First-principles data

Compound  Case  Functional  Remark  Result
otherwise bare Si(001)-(2×1)  reaction CH3* + H* → CH4(g) (recombinative desorption) at neighbouring atoms of two dimers in one row (Si-CH3 and Ge-H), 2.36 nm² surface cell  RPBE//r2SCAN+rVV10  r2SCAN+rVV10 missed its lab check on barriers  activation energy Ea 2.26 eV; ΔE‡_rev (adsorbed products) 1.69 eV
otherwise H-passivated Si(111) surface  reaction SiH3CH3(g) → SiH2CH3* + H* (dissociative adsorption) at two neighbouring top atoms (bare Si and bare Si), 1.15 nm² surface cell  rev-vdW-DF2//r2SCAN+rVV10  r2SCAN+rVV10 missed its lab check on barriers  surface reaction barrier from the adsorbed reactant, E_act 0.15 eV; TS energy vs. separated reactants -0.36 eV; activation energy of the reverse reaction 2.18 eV; overall energy barrier (largest rise from any state to a later one) 0.15 eV
adsorbate-free Ru(0001)  reaction SiH2* → SiH* + H* (further dissociation; following SiH4 → SiH3* + H* and then SiH3* → SiH2* + H*; the grafted Si is bonded to three Ru of the surface), 1.01 nm² surface cell  RPBE//r2SCAN+rVV10  not checked against measurements; a ligand had already left the adsorbed group, unlike in the equation; the saddle may be that of another motion; the starting fragment isn't quite the equation's  activation energy Ea 0.60 eV; activation energy of the reverse reaction 0.31 eV
GaN(0001) surface with spectator H adatoms away from the reaction site  reaction In(CH3)3(g) + NH2* → NH(In(CH3)2)* + CH4(g) (exchange with a surface group; the two bonds swap partners) at a surface Ga atom, H coverage of 3/4 monolayer, adjacent Ga-H group, surface supercell of 1.05 nm²  r2SCAN+rVV10  not checked against measurements; a higher saddle may lie on the way; the saddle covers only a later part of the step; the surface rearranged as it relaxed  activation energy from an intermediate 1.79 eV; TS energy vs. separated reactants -1.04 eV; Eb,rev from an intermediate state 0.76 eV; ΔE‡_overall, largest rise from any state to a subsequent one, desorption step included 1.89 eV
SiOCH, modeled as methylated amorphous SiO₂ with 2.8 Si-CH₃ and 1.4 OH per nm²  reaction CH3O3S* + H2 → MeSO3H + H* at a full inhibitor layer of methanesulfonic acid (bound by MeSO3H + OH* → CH3SO3* + H2O; 0.7 per nm²), 1.45 nm² supercell  optB88-vdW//r2SCAN+rVV10  r2SCAN+rVV10 missed its lab check on layers' densities and losses; one patch of a glass that a learned potential made; the slab may have a lower form  ETS − EIS, with the adsorbed state as initial state (IS) 1.81 eV; apparent activation energy relative to the separated reactants 1.67 eV; reaction energy to the adsorbed products, relative to the separated reactants 0.72 eV; reaction energy to the fully separated products, referenced to the separated reactants 1.35 eV; energy required to desorb the gaseous product 0.63 eV
amorphous Ta2O5 with 4.7 OH per nm²  reaction C3H9OSi* + H* → C3H10OSi at a full inhibitor layer of (dimethylamino)trimethylsilane (bound by SiMe3(NMe2) + H* → SiC3H9* + C2H7N; 3.9 per nm²), 1.27 nm² cell  HSE06-D3(BJ)//r2SCAN+rVV10  r2SCAN+rVV10 missed its lab check on layers' densities and losses; one patch of a glass that a learned potential made; the slab has a lower form  reaction barrier 1.28 eV; energy of reaction to the adsorbed products 0.66 eV; energy change of reaction, with the gaseous product released from the surface 1.58 eV; energy required to desorb the gaseous product 0.93 eV
(0001) surface of rhenium carrying 3.8 Cl per nm² on the terrace  etch step *ReCl + *Cl → ReCl2(g) (the Re is an adatom, and takes Cl from the terrace), 1.05 nm² surface cell  r2SCAN+rVV10  not checked against measurements; a higher saddle may lie on the way  energy barrier 0.66 eV; barrier for the reverse step, starting from the adsorbed products 0.60 eV
bilayer-stepped 4H-SiC(0001̄):H surface  reaction CH4(g) + H* → CH3* + H2(g) (exchange with a surface group; the two bonds swap partners) at a surface Si atom at a step's edge, 2.62 nm² surface cell  RPBE//r2SCAN+rVV10  not checked against measurements  surface reaction barrier from the adsorbed reactant, E_act 3.66 eV; TS energy vs. separated reactants 3.75 eV; ΔE‡_rev (adsorbed products) 3.04 eV; ΔE‡_overall, largest rise from any state to a subsequent one, desorption step included 3.75 eV